According to r2SCAN+rVV10, a T-phase (P42/nmc) HfO2 (101) film with 6 layers of metal ions and vacuum on both sides (indexed on a 3.6 × 3.6 × 5.2 Å cell, 1×2 cell, bare, doped with 2 Al for Hf and 1 O vacancy per 89 Å² cell, dopants in the middle layers) (remark: not checked against measurements; the doped film is only metastable) has a reaction energy for Al doping from corundum with monoclinic HfO2 as the by-product of 0.907 eV per Al and an absolute change on doping in the vacuum-level difference between the two faces of 0.20 eV.